Computed values

Crystal  Symmetry  Case  Theory  Remark  e²qQ/h of ²⁷Al [MHz]  ∫(ρ↑ − ρ↓) dV over the atom's Voronoi cell [electrons]
θ-Al2O3  C2/m  missing aluminum atom, charge 0, spin 3/2, on the Al site with 4 O at a mean 1.77 Å, about C2 symmetry, nucleus: Al with 6 O at 1.86 to 2.03 Å, 4.35 Å from the atom with the most spin, mean of 2 alike  PBEsol on HSE06 geometries  the ground state is unsure  -4.78  -0.002